Hg4 Se3 Te1 (No. 160) ((11-20)-plane biaxial strain: -2.4%) was studied in DFT (PBEsol), where its lowest optical phonon at the zone centre (negative if imaginary) equals 14.44 cm⁻¹. Cs2 Ga1 H6 Na1 (No. 225) was studied in r2SCAN+D3(BJ), where its lowest optical phonon at the zone centre (negative if imaginary) equals 83.01 cm⁻¹, its mean electronic relative permittivity equals 3.784, its long-wavelength refractive index (mean over directions) equals 1.945 and its birefringence (extraordinary less ordinary index) equals 0.000.